DFT results

With optB88-vdW//r²SCAN+rVV10, we obtain for the reaction [C4H10O3P]H* + HfCl4 → [C4H10O3P]HfCl3* + HCl at a full inhibitor layer of butylphosphonic acid (bound by BuPO3H2 → PC4H10O3* + ½ H2; 5.7 per nm²) on bare Ru(0001) (1.57 nm² cell) (remark: not checked against measurements; a higher saddle may lie on the way; an unconfirmed saddle; the reference layer relaxed to a lower form) a transition-state energy (relative to the separated reactants) of 0.69 eV and an activation barrier (from the adsorbed state) of 1.26 eV.